DFT results

beta1-NiZn
functional: DFT-PBE
bulk modulus B: 148 GPa

TaSe4 (space group #124)
functional: DFT-r2SCAN
bulk modulus B: 56 GPa

Ni (space group Fm-3m)
functional: DFT-PBE
bulk modulus B: 198 GPa
measured: bulk modulus 176 GPa (polycrystal, annealed, commercial purity)

TaTi3C4 (space group Pm-3m)
functional: DFT-PBEsol
bulk modulus B: 293 GPa

La2VMoN4 (space group #187)
functional: PET-MAD-S 1.6 (machine-learned potential)
bulk modulus B: 194 GPa

trimagnesium diphosphide (space group #164)
functional: DFT-PBEsol
bulk modulus B: 64 GPa

NbTaW2 (space group #35)
functional: PET-OMat-S (machine-learned potential)
bulk modulus B: 229 GPa

MgZnSe2 (space group #160)
functional: MACE-MPA-0+D3(BJ) (machine-learned potential)
bulk modulus B: 56 GPa

YCd2InO5 (space group P63/mmc)
functional: SevenNet-0 (machine-learned potential)
bulk modulus B: 117 GPa

antimony(III) sulfide (space group #166)
functional: DFT (LDA)
bulk modulus B: 51 GPa
measured: Sb2S3 (Pnma): bulk modulus 26.9 GPa

Cs2ZrI6 (space group Fm-3m)
functional: DFT-PBE
bulk modulus B: 8 GPa

GaAs (space group P63/mmc)
functional: DFT-r2SCAN
bulk modulus B: 80 GPa
measured: GaAs (phase not stated): bulk modulus 75.5 GPa (298 K, cubic, from single-crystal elastic constants)